| crystal | symmetry | system | method | remark | result |
|---|---|---|---|---|---|
| Y3InTe2 | C2/m, #12 | temperature: 300 | r2SCAN+rVV10 | without scattering by electrons; metallic, and in good metals electrons carry most of the heat; the lattice part leaves out scattering by electrons, so may be too high | lattice thermal conductivity in its best direction at 300 K by the Boltzmann equation in r2SCAN 12.65 W/(m K); mean lattice thermal conductivity with one isotope of each element at 300 K by the Boltzmann equation in r2SCAN 11.64 W/(m K); lattice thermal conductivity along a at 300 K by the Boltzmann equation in r2SCAN 12.21 W/(m K); lattice thermal conductivity along b at 300 K by the Boltzmann equation in r2SCAN 9.93 W/(m K); lattice thermal conductivity along c at 300 K by the Boltzmann equation in r2SCAN 12.40 W/(m K) |
| Heusler Rh2MnSn | Fm-3m | - | r²SCAN | - | bulk modulus 187 GPa |
| Y3Ti2N4 | C2/m | (20-3) surface | r²SCAN | - | work function 4.17 eV |
| Fe6Ga5 | C2/m | - | r2SCAN+DMFT at 600 K with a fixed double counting, paramagnetic, from the conductivity under 0.5 eV | - | plasma energy of the conductivity under 0.5 eV by DMFT 3.64 eV |
| Li2ZnF4 | Imma | (101) surface | r²SCAN | - | surface energy 0.53 J/m2 |
| NbNi4 | Imma, #74 | - | r2SCAN, from the optical spectrum | - | plasma energy of the free electrons 2.35 eV |
| ScWN3 | R3c, #161 | - | r²SCAN | - | density-of-states mass of the electrons 2.47 mₑ; density-of-states mass of the holes 9.73 mₑ; electrons' least distance to the next band, among the states near their edge 0.13 eV; electron mass in the lightest direction 0.59 mₑ; electron mass in the heaviest direction 0.93 mₑ; distance from the electrons' edge to the other spin's 0.00 eV |
| Sr2DyTaO6 | P21/c | - | r2SCANh | - | energy of formation -3.49 eV/atom |